DFT results

Compound & Symmetry & System & Theory & Remark & Result \\
\hline
baddeleyite (ZrO₂) & - & Si_Zr defect, charge +1, spin 1/2, about C1 symmetry, nucleus: Si with 4 O at 1.62 to 1.70 Å, part of the defect, 3.35 Å from the atom with the most spin & DFT-HSE06 & - & net spin on the atom (in its Voronoi cell) -0.001 electrons \\
cyclo[CH(SiCl)CHCHCHCH] adsorbed on Mo/Si-terminated tetragonal MoSi2(110) & - & - & RPBE//rev-vdW-DF2 & the same calculation in rev-vdW-DF2 missed its lab check & formation energy (against HCl(g), SiH4(g), CH4(g) and H2(g)) 5.39 eV \\
hydrogen-terminated Si(110) surface & - & reaction H* + H* → H2(g) (recombinative desorption) at two top atoms that surface each other across a trough (Ge-H and Ge-H), 1.25 nm² cell & r2SCAN+rVV10 & - & H-H distance at the transition state (a bond that the reaction forms) 0.77 Å; Ge-H distance at the transition state (a bond that the reaction breaks, shorter of two) 2.49 Å; Ge-H distance at the transition state (a bond that the reaction breaks, longer of two) 2.51 Å; lower bound on the transition state's imaginary frequency 266 cm-1 \\
zinc-blende AlAs & F-43m & Ir on Al's site & DFT-r2SCAN & this charge state isn't settled & Bader charge of the Ir atom (defect charge 0) -0.24 e; Bader charge of the Ir atom (defect charge -1) -0.22 e \\
adsorbate-free Ru (0001) facet & - & Cl atom (bonded to W) of intact adsorbed WCl5, coverage 0.99 per nm² & r2SCAN ΔSCF on r2SCAN+rVV10 geometries & its lab check passed, but had no case like this; at best metastable, as a reacted form is lower; a charge-transfer final state, so the main line may lie higher & core-level Cl 2p3/2 binding energy (from the Fermi level, calibrated to one measured line) 197.55 eV \\
amorphous InGaZnO4 & - & O atom (bonded to 2 In and 2 Ga; 2.72 Å from the defect) at an O vacancy (charge +2; the missing O was bonded to 3 In and 1 Zn; nearest metals In at 2.2 Å, In at 2.4 Å, Zn at 2.5 Å, In at 2.5 Å and Zn at 3.1 Å) & HSE06 on r2SCAN geometries & such values missed their lab check; a learned potential made the glass & quadrupole coupling C_Q of ¹⁷O 2.22 MHz \\
gas-phase dissociative electron attachment e⁻ + Rh(MeCp)(cod) → Rh(cod)⁻ + MeCp & - & cod: 1,5-cyclooctadiene & PBE0-D3(BJ)//ωB97X-D3(BJ) & not checked against measurements; a ground state's spin is unsure & thermochemical threshold energy at 0 K 3.85 eV \\
SiC & #186 & P substituting for C at the (0001) single Shockley-type stacking fault, (3,1) in Zhdanov notation,, 4H polytype, Zhdanov numbers counted towards the Si face, charge +1, relative to its cubic site in the bulk on the polar fault's lower-energy side & r2SCAN (VASP) & not checked against measurements; uncertain by about 0.005 eV from the potential step across the fault & site energy (0.9 Å from the fault's middle towards the cation face, in cubic stacking) 0.097 eV; site energy (1.6 Å from the fault's middle towards the anion face, in cubic stacking) 0.011 eV; site energy (3.5 Å from the fault's middle towards the cation face, in hexagonal stacking) 0.081 eV; site energy (4.1 Å from the fault's middle towards the anion face, in hexagonal stacking) 0.019 eV; site energy (14.2 Å from the fault's middle towards the anion face, in hexagonal stacking) 0.014 eV \\
AlRu & #221 & palladium on an aluminum site at an antiphase domain boundary lying on (112), with a shift of 1/2[11-1], after sliding sideways from the ideal structure & PBEsol on r2SCAN geometries & not checked against measurements; may be too low, as whole planes slid & segregation energy (on the site nearest the fault plane, negative if bound) -1.083 eV \\
amorphous SiO2 with 4.1 OH per nm² & - & H2 adsorbed on a full inhibitor layer of benzotriazole (bound by benzotriazole + OH* → C6H4N3* + H2O; 2.1 per nm²), 1.45 nm² cell & r2SCAN+rVV10 & this method missed its lab check on layers' densities and losses; one patch of a glass that a learned potential made; the slab has a lower form & molecular adsorption energy (negative if bound) -0.06 eV \\
diamond cubic Si & Fd-3m & Au on Si's site, charge +1 & r2SCAN + T-matrix & not checked against measurements; rough, as its electronic state depends on the k-points; rough, as an atom is too loosely held to be harmonic; sensitive to a small gap between the defect's levels & resonant phonon-scattering frequency 0.98 THz \\
H2O adsorbed on Al-terminated θ-CuAl2(001) & - & - & RPBE//rev-vdW-DF2 & the same calculation in rev-vdW-DF2 missed its lab check & adsorption energy (negative if bound) -0.29 eV \\